Calculated properties

a Si vacancy near the interface of SiO2 on the polar faces of 4H-SiC, 0.7 Å into the 4H-SiC from interface 1, the Si face, (0001), of 4H-SiC against SiO2, at a site bonded to 3 C + 1 O by r2SCAN (remark: one site in one model; the defect moves or rebonds away from this site; includes a wider rearrangement of the stack; its rebonding leaves an atom further out short of a bond; a broken-symmetry spin state; the same calculation in HSE06 missed its lab check) → U_eff (q = 0) -0.24 eV
O2 interstitial in melt-quenched amorphous InGaZnO4 (quench rate: 270 K/ps), at a site beside a void where it rests at charge 0 as a triplet O2 molecule, with O bonded to In at 2.60 Å, and O bonded to Zn at 2.37 Å by HSE06 (relaxed in HSE06) (remark: a learned potential made the glass; not checked against measurements, and a related check on crystals missed; one site in one model) → effective correlation energy U_eff 0.41 eV